At the vdW-DF-C09 level, the Y$_{Zr}$ defect in PbZrO$_{3}$ [Imma] (1 in 6) (remark: doubtful: it includes the strain energy of another functional's geometry) shows a substitutional energy of 2.2 eV.